Simulation summary

crystal; space group; case; functional; remark; result
HO2⁻-mediated Si–H bond oxidation of the SiGe model cluster Si(GeH3)2(OH)–H in aqueous solution; -; with 3 extra water molecules treated explicitly, 1 mol L⁻¹ etchant, oxidation via a multistep mechanism; ωB97M-V/C-PCM//B3LYP-D4; "this method missed its lab check; probably too high, as this functional overestimates saddles with a long O-O bond"; Gibbs energy of the second transition state relative to the separated reactants (H-O forms, Si-H breaks, O-O breaks and H transfer, 25 °C) 48.5 kJ/mol
amorphous SiO2 with a methylated surface, used as a model of SiOCH, having 2.8 Si-CH3 and 1.4 OH per square nanometer; -; "reaction Ru(tmm)(CO)3 → Ru(tmm)(CO)2* + CO (Ru(tmm)(CO)3 = tricarbonyl(trimethylenemethane)ruthenium) at a full inhibitor layer of HCOOH (bound by HCOOH + OH* → CHO2* + H2O; 1.4 per nm²), 1.45 nm² slab cell, gas phase at 10 Pa"; transition-state theory on ωB97M-V//r²SCAN+rVV10; "not checked against measurements; one patch of a glass that a learned potential made; the slab may have a lower form; with estimated vibrations"; "Arrhenius activation energy of desorption of the gaseous product (250 °C) 0.20 eV; log10 of the rate constant of desorption of the gaseous product in s⁻¹ (250 °C) 12.1"
dmbd adsorbed on Ru(0001); -; dmbd: 2,3-dimethylbutadiene; detailed balance with unit sticking on optB88-vdW//rev-vdW-DF2; the same calculation in rev-vdW-DF2 missed its lab check on binding energies; "log10 of the desorption rate constant in s⁻¹ (200 °C) -6.2; log10 of the desorption rate constant in s⁻¹ (300 °C) -1.9; log10 of the desorption rate constant in s⁻¹ (400 °C) 1.1"
B-niobium(V) oxide; C2/c; substitutional molybdenum impurity at the niobium site (MoNb), atoms exchanged with reservoirs of the pure elements; HSE06; "a hybrid suits this metal reservoir poorly; not checked against measurements"; formation energy with Fermi level at valence band top (charge -3) 14.35 eV